Calculated properties

| crystal | symmetry | case | functional | volume [Å^3/atom] |
|---|---|---|---|---|
| YCu2Si2 | I4/mmm, tetragonal | - | PET-OMAD-S (machine-learned potential) | 15.3 |
| Ca2MgSe3 | Cc | - | MACE-MPA-0 (machine-learned potential) | 32.7 |
| CaLuTeSe | R3m, rhombohedral | - | r2SCAN | 26.5 |
| CdGa2SiN4 | I-42m, tetragonal | at 10 GPa | LDA | 10.8 |